[r2SCAN+rVV10] cubic SrPdSi (No. 198) (remark: doubtful: it includes the strain energy of another functional's geometry): ΔH_f = -0.8 eV per atom
[PET-OMat-S+D3(BJ) (machine-learned potential)] HfZrCl8 (P2): ΔH_f = -2.1 eV per atom